Simulation summary

When Sc3Fe (space group Cmcm) is calculated with r2SCAN, the shear modulus is 35.4 GPa, the Young's modulus is 89.0 GPa, the Poisson ratio is 0.26, the density is 3.81 g/cm³, the hydrostatic bulk modulus is 60.8 GPa and the universal anisotropy index is 0.28.

We ran r2SCAN on double perovskite Ca₂LaRuO₆ and found that its shear modulus is 54.6 GPa, its Young's modulus is 144 GPa, its Poisson ratio is 0.32, its density is 5.08 g/cm³, its hydrostatic bulk modulus is 132 GPa and its universal anisotropy index is 0.47.

When Li₂PaBr₆ (space group No. 162) is calculated with r²SCAN+rVV10, the mean Bader charge (Li) is 0.91 e, the mean Bader charge (Pa) is 2.32 e and the mean Bader charge (Br) is -0.69 e.

We ran GW (G₀W₀@r²SCAN) on YZnF5 (space group C2/c) and found that its calculated band gap is 9.8 eV.

When C₈H₁₄NO₇V (space group No. 2) is calculated with r²SCAN+rVV10, the field gradient Vzz (N) is 0.30 ×10²¹ V/m², the field gradient's asymmetry (N) is 0.63, the quadrupole coupling size (N) is 0.148 MHz, the highest NQR line (N) is 0.135 MHz, the field gradient Vzz (V) is -5.18 ×10²¹ V/m² and the field gradient's asymmetry (V) is 0.50.

We ran r²SCAN+rVV10 on YAg₃Te₃ (space group No. 148) and found that its field gradient Vzz (Ag) is -3.80 ×10²¹ V/m², its field gradient's asymmetry (Ag) is 0.88, its field gradient Vzz (Y) is 1.94 ×10²¹ V/m², its field gradient's asymmetry (Y) is 0.00, its field gradient Vzz (Te) is 9.47 ×10²¹ V/m² and its field gradient's asymmetry (Te) is 0.17.

We ran r2SCAN on CaMgCd₄ (space group No. 12) and found that its electrons per atom (filled shells, Cd 4d) is 10 and its band centre from the Fermi level (filled shells, Cd 4d) is -9.28 eV.

We ran r2SCAN on Li4AgGe (space group Cmcm) and found that its mean Bader charge (Li) is 0.84 e, its mean Bader charge (Ag) is -1.40 e and its mean Bader charge (Ge) is -1.97 e.

When CaHgBr2 (space group R-3m) is calculated with r²SCAN+rVV10, the quadrupole coupling size (Br) is 6.84 MHz and the highest NQR line (Br) is 3.42 MHz.

When Gd₂W₂O₉ (space group No. 14) is calculated with r2SCAN, the elastic constant (C44) is 25.2 GPa, the elastic constant (C55) is 83.6 GPa, the elastic constant (C66) is 74.5 GPa, the elastic constant (C15) is -30.5 GPa, the elastic constant (C25) is -5.8 GPa and the elastic constant (C35) is 24.6 GPa.

We ran r2SCAN on V₅Ru₂Rh (space group No. 139) and found that its electrons per atom (filled shells, V 3d) is 3.9, its band centre from the Fermi level (filled shells, V 3d) is -2.18 eV, its electrons per atom (filled shells, Ru 4d) is 7.3, its band centre from the Fermi level (filled shells, Ru 4d) is -3.49 eV, its electrons per atom (filled shells, Rh 4d) is 8.2 and its band centre from the Fermi level (filled shells, Rh 4d) is -3.84 eV.

When In3SnBi4 (space group C2/m) is calculated with r²SCAN+rVV10, the permittivity at 633 nm (ε1) is -21 and the permittivity at 633 nm (ε2) is 26.

We ran r²SCAN+rVV10 on ordered CdTe₀.₅S₀.₅ (space group No. 156) and found that its mean electron effective mass is 0.13 m_e.

We ran r2SCAN on TaCoAu (space group No. 107) and found that its plasma frequency is 1.56 eV, its rms Fermi velocity is 2.74 ×10⁵ m/s, its resistivity times mean free path is 58.0 ×10⁻¹⁶ Ω m², its lowest plasma frequency is 1.18 eV, its highest plasma frequency is 1.71 eV and its resistivity times mean free path along best axis is 49.3 ×10⁻¹⁶ Ω m².

When Sc₂CrSbO₈ (space group No. 65) is calculated with r²SCAN+U, the hole mass (along c) is 1.6 m_e, the hole mass (along b) is 2.1 m_e and the hole mass (along a) is 2.5 m_e.

We ran r2SCAN on Ba₄MgSi₂N₆ (space group No. 70) and found that its hole mass (along b) is 1.5 m_e, its hole mass (along a) is 1.8 m_e and its hole mass (along c) is 4.9 m_e.